BaO [#186], at the lattice parameters of PbO by rVV10 -> calculated bandgap energy 1.84 eV; vs lab value: unstrained BaO (phase not stated): band gap = 3.8 eV (123 to 303 K)
HfP6Sc3Ti2 [#12] by HSE06 -> calculated bandgap energy 0.00 eV
HfTaZn [#69] by HSE06 -> calculated bandgap energy 0.00 eV
BrTeTl3 [#12], under biaxial strain of +1.5% in the (100) plane by evGW@r2SCAN -> calculated bandgap energy 1.16 eV
AsBrZn2 [#115] by HSE06 -> calculated bandgap energy 2.08 eV
InGaAl2P4 [Amm2] by HSE06 -> calculated bandgap energy 2.19 eV
Al3Mo4Ti [#139] by LDA -> calculated bandgap energy 0.00 eV
Na2S3ScSeY [#6] by HSE06 -> calculated bandgap energy 2.76 eV
AlN2Sc [#12], uniaxial strain ∥ [100]: +1% by B3PW91 -> calculated bandgap energy 2.22 eV
F6HgPb [#148] by HSE06 (remark: doubtful: it relaxed to a cell whose proportions differ from the given one's by over 8%) -> calculated bandgap energy 2.96 eV
LuNi2Si2 [I4/mmm], +2% uniaxial strain along [100] by HSE03+SOC -> calculated bandgap energy 0.00 eV
B1 CdO, under biaxial strain of +0.8% in the (001) plane by HISS -> calculated bandgap energy 1.79 eV; vs lab value: CdO (Fm-3m): optical gap = 2.29 eV (polycrystal, direct, Burstein-shifted, electron concentration 0.9 to 1.6e20 cm-3, photocurrent quantum yield spectra)